DFT results

According to r²SCAN, polar orthorhombic (Pca21) ZrO2 with Ca on 3.12% of the cation sites and compensating vacancies on 1.56% of the O sites (stress-free, one quasi-random Zr31CaO63 cell, single domain, axis 1 the long one and 3 along the polarization as counted from fluorite) (remark: not checked against measurements) has a piezoelectric constant d33 of -1.5 pm/V, a piezoelectric constant d31 of -2.9 pm/V, a piezoelectric constant d32 of -3.4 pm/V, a piezoelectric constant d15 of -3.4 pm/V, a piezoelectric constant d24 of 8.5 pm/V and a piezoelectric constant d33,f of a clamped film (along c) of -3.45 pm/V. At the PBEsol level, Gd,Ga-codoped polar orthorhombic (Pca2_1) ZrO₂ with Gd on 6.25% and Ga on 6.25% of the cation sites and compensating vacancies on 3.12% of the O sites (zero external stress, one Zr₂₈Gd₂Ga₂O₆₂ SQS supercell, one domain, index 1 for the long axis and 3 for the polar axis, pointing along P relative to fluorite) (remark: not checked against measurements; uncertain, as one strain is very soft; functionals disagree widely) shows a piezoelectric constant d33 of -0.9 pm/V. At the r2SCAN+rVV10 level, wurtzite-type AlN doped with silicon on 4.17% of the cation sites and carbon on 4.17% of the anion sites (no applied stress, one SQS realization with cell contents Al₄₆Si₂C₂N₄₆, uniformly poled (one domain)) (remark: this method missed its lab check) shows a piezoelectric constant d33 of 5.1 pm/V, a piezoelectric constant d31 of -2.1 pm/V, a piezoelectric constant d15 of -2.5 pm/V and a piezoelectric constant d33,f of a clamped film (along c) of 3.94 pm/V. At the r2SCAN+rVV10 level, wurtzite Al₀.₇₅Sc₀.₂₅N containing 8.33 at.% gadolinium relative to total cations (no applied stress, one SQS realization with cell contents Al₃₂Sc₁₂Gd₄N₄₈, uniformly poled (one domain)) (remark: this method missed its lab check) shows a piezoelectric constant d33 of 17.5 pm/V, a piezoelectric constant d31 of -6.7 pm/V, a piezoelectric constant d15 of -3.5 pm/V and a piezoelectric constant d33,f of a clamped film (along c) of 10.09 pm/V.